Calculations on ordered HfS1.5Te0.5 [P3m1, No. 156] with r²SCAN+D3(BJ) yield a near-Fermi-level density of states (DOS, window half-width ≈ 0.2 eV) of 0.199 states/eV per atom, a polycrystalline shear modulus in the Voigt-Reuss-Hill approximation of 23.04 GPa, a Young's modulus E in the Hill approximation of 56.24 GPa, a C11 of 120.8 GPa, a C12 of 21.76 GPa and a C13 of 8.81 GPa. With PBEsol, we obtain for TiPt5P (titanium platinum phosphide) [P4/mmm, No. 123] (+3% equibiaxial strain in (001), other strain components zero) a near-Fermi-level density of states (DOS, window half-width ≈ 0.2 eV) of 0.680 states/eV per atom, a strain energy per atom of 42.17 meV per atom and a ⟨σ∥⟩ (tension positive) of 13.84 GPa. With WC, we obtain for TiNiGe4 (titanium nickel germanide) [F222, No. 22] a near-Fermi-level density of states (DOS, window half-width ≈ 0.2 eV) of 0.549 states/eV per atom. Calculations on Ta5Mn4Ni [P4/mmm] (+3% biaxial strain in the (001) plane, other dimensions held) with HSE06 yield a near-Fermi-level density of states (DOS, window half-width ≈ 0.2 eV) of 0.376 states/eV per atom, a strain energy per atom of 43.26 meV per atom and a ⟨σ∥⟩ (tension positive) of 15.31 GPa. Calculations on purple plague (AuAl2) [Fm-3m, No. 225] ([001], [110] shear strain component = +1.5%) with AM05 yield a near-Fermi-level density of states (DOS, window half-width ≈ 0.2 eV) of 0.302 states/eV per atom and an average Fermi velocity of 10.93 10⁵ m/s. With r2SCAN, we obtain for hexagonal WC [P-6m2] (-0.75% biaxial strain in the (11-20) plane) a near-Fermi-level density of states (DOS, window half-width ≈ 0.2 eV) of 0.134 states/eV per atom, a strain energy per atom of 3.323 meV per atom and a ⟨σ∥⟩ (tension positive) of -6.822 GPa. Calculations on NbTiMoS6 (niobium titanium molybdenum sulfide) [P3m1, No. 156] (+2% isotropic strain within the (0001) plane) with LDA (remark: doubtful: the average over energy may be far from the value at the Fermi level itself, and can even change the other way) yield a near-Fermi-level density of states (DOS, window half-width ≈ 0.2 eV) of 0.543 states/eV per atom. With LDA, we obtain for Sc2CdGa2 intermetallic [P4/mbm, No. 127] a near-Fermi-level density of states (DOS, window half-width ≈ 0.2 eV) of 0.665 states/eV per atom.